First-principles data

Formula & Space group & System & Functional & Theoretical smallest direct gap [eV] & Energy relative to the unstrained cell [meV/atom] & Mean in-plane stress, positive in tension [GPa] \\
\hline
ordered ZnS0.4Se0.4Te0.2 & R3m & under biaxial strain of +3% in the (10-10) plane, other dimensions fixed & HSE12+SOC & 0.955 & 18.12 & 3.968 \\